At the r2SCAN+rVV10 level, SnAsN (P2_1/c, no. 14) shows a mean Bader basin volume (Sn) of 23.6 Å³, a mean Bader basin volume (As) of 30.7 Å³ and a mean Bader basin volume (N) of 19.4 Å³. According to r2SCAN+rVV10, Ga2SbTe4Cl7 (P2_1/c, no. 14) has a mean Bader basin volume (Ga) of 11.0 Å³, a mean Bader basin volume (Sb) of 28.9 Å³, a mean Bader basin volume (Te) of 36.4 Å³ and a mean Bader basin volume (Cl) of 32.6 Å³. According to r²SCAN, Heusler GaCrFe2 has a mean Bader basin volume (Fe) of 12.2 Å³, a mean Bader basin volume (Cr) of 11.1 Å³ and a mean Bader basin volume (Ga) of 13.2 Å³. According to r2SCAN+rVV10, Hf(SO4)2·4H2O (Fddd) has a mean Bader basin volume (Hf) of 9.5 Å³, a mean Bader basin volume (H) of 1.5 Å³, a mean Bader basin volume (S) of 3.4 Å³ and a mean Bader basin volume (O) of 14.5 Å³.